{"compound": "fluorinated monoclinic-HfO2(001) slab with 7.6 bridging F atoms/nm²", "system": "recoil ejection of HfF2 from the surface, kick along the outward normal to the entire HfF2 group with the ligands it shares with neighbours, 4 Hf–O and 2 F–Hf surface bonds, Hf 1.13 Å beneath the top atom, cell area 1.06 nm², 0 K", "method": "HSE06 on r²SCAN geometries", "remark": "not checked against measurements; may be of another electronic state than r2SCAN's", "rigid separation energy of neutral HfF2 from the surface (no atoms relaxed) [eV]": 17.38}
{"compound": "α-cristobalite SiO2(101) surface with 4.9 single silanol groups per nm²", "system": "band of the O-C stretch of CH3 bonded to O (the lower in wavenumber of 2 such; one mode per cell) at the reacting site after the step O-Hf(OMe)3* + H2O → O-Hf(OH)(OMe)2* + MeOH (earlier: Hf(OMe)4 monomer binds at O-H and loses OMe as MeOH), 1.6 nm² supercell", "method": "r²SCAN+rVV10", "remark": "such values missed their lab check in r2SCAN+rVV10; the product may have lower forms", "harmonic frequency [1/cm]": 1107}
{"compound": "pristine (001) facet of C54-type TiSi2", "system": "Sn atom (in Cl2Sn; bonded to 2 Cl, and to 2 Si and 2 Ti of the surface) of reacted SnCl4 (split into Cl2Sn (on Si and Ti) and 2 × Cl (on Ti)), surface coverage 0.64 nm⁻²", "method": "PBEsol ΔSCF on r²SCAN+rVV10 geometries", "remark": "not checked against measurements; the thin slab distorts; the surface is metastable, as it has a lower form; other products may be lower", "Sn 3d5/2 BE shift from Sn with 4 bonded Cl neighbors in SnCl4 vapor (WF of the adsorbate-free surface added) [eV]": -5.63}
{"compound": "amorphous TaC with one added Pd atom", "system": "seeded in the largest open-volume sites and relaxed, site-averaged", "method": "r²SCAN", "remark": "a learned potential made the glass", "Pd Bader charge in the transition state for the lowest-barrier migration hop [e]": -0.31, "volume enclosed by the zero-flux surfaces around Pd at the lowest-barrier hop's saddle point [Å³]": 17.2, "m_Pd at the transition state (TS) of the lowest-barrier hop [Bohr magnetons]": 0, "dNN(Pd) at the saddle point of the lowest-barrier hop [Å]": 2.15}
{"compound": "CuI", "space_group": "F-43m", "system": "under (111)[1-10] shear, all other stress components relaxed", "method": "r²SCAN", "relative change in shear-plane spacing at 21% shear strain [%]": -0.4, "relative change in shear-plane spacing at 24.5% shear strain [%]": -0.6, "relative change in shear-plane spacing at 28% shear strain [%]": -1.0, "relative change in shear-plane spacing at 31.5% shear strain [%]": -1.3, "relative change in shear-plane spacing at 35% shear strain [%]": -1.7, "relative change in shear-plane spacing at 38.5% shear strain [%]": -2.0}
{"compound": "4H-SiC", "space_group": "P63mc", "system": "Ti–H complex (Ti(Si)–H(i)), Si_k site, net magnetic moment 0 μB when the charge is +1 and 1 μB when it is 0", "method": "DD-r²SCAN", "remark": "one charge is never the lowest (negative U)", "configuration coordinate displacement ΔQ for the +1/0 transition [amu^½ Å]": 2.99, "maximum atomic displacement between charge states +1 and 0 [Å]": 0.68}
{"compound": "bare Ru(0001)", "system": "one impact of a neutral 75 eV Ar atom, incident along the normal, aimed at a point 0.1 Å from the middle of the widest gap between the top atoms, on a line that passes 1.46 Å from Ru at the top and 1.58 Å from Ru at the top, slab at 0 K, depths below the host's highest atom, negative above it", "method": "r²SCAN molecular dynamics", "remark": "one trajectory, not a mean", "projectile depth after 112.4 fs [Å]": -4.02}
{"compound": "HfO2 + 3.12 at.% Ca + 3.12 at.% Mo (cation basis), orthorhombic Pbca, antipolar", "system": "0 GPa, Hf30CaMoO64 quasirandom supercell, single configuration", "method": "r²SCAN", "remark": "not checked against measurements", "min(apc, bpc, cpc) [Å]": 5.010, "intermediate pseudocubic lattice parameter [Å]": 5.070, "length of the longest pseudocubic cell edge [Å]": 5.230}
{"compound": "pristine Co(0001)", "system": "surface Co atom (bonded to 9 Co, and to Ru of the adsorbate; level with the adsorbate-free surface's top heavy atom; one of 3 alike) beside intact adsorbed RuCp2, surface coverage 1.19 nm⁻²", "method": "PBEsol ΔSCF on r²SCAN+rVV10 geometries", "remark": "its lab check passed, but had no case like this; partly dissociated, with a bond stretched by over 18%; at best metastable, as a reacted form is lower; about the mean of a spin-split line", "binding energy offset of the cobalt 2p3/2 photoemission peak from the substrate's own peak [eV]": -0.05}
{"compound": "bare Rh(111) surface", "system": "band of the umbrella of CH3 bonded to O (one mode per cell) at the reacting site before the step OMe* + H* → MeOH (earlier: MeOH dissociates at a bond to H), 1.0 nm² supercell", "method": "r²SCAN+rVV10", "remark": "such values missed their lab check in r2SCAN+rVV10", "harmonic frequency [1/cm]": 1440, "harmonic freq. (deuterated, H → D) [1/cm]": 1085}
{"compound": "α-Al2O3(1-102) (initially bare) at a coverage of 4.1 HF/nm²", "system": "surface unit cell of 1.22 nm²", "method": "r²SCAN+rVV10", "mean net atomic charge (Bader) of added F with 1 Al neighbors [e]": -0.88, "average F–Al distance for added F with 1 bonded Al neighbours [Å]": 1.713}
{"compound": "diamond cubic Si", "space_group": "Fd-3m", "system": "Bi substitutional (Bi(Si)), charge 0, spin 1/2, about Td symmetry, nucleus: Si with 4 Si at 2.36 Å, 6.67 Å from the atom with the most spin, mean of 4 alike", "method": "PBEsol on HSE06 geometries", "remark": "the cell is far too small for this state; the isotropic part lacks core polarization", "isotropic HFCC of ²⁹Si [MHz]": -5.64, "silicon-29 dipolar hyperfine coupling constant (A∥ − A_iso)/2 [MHz]": -0.12}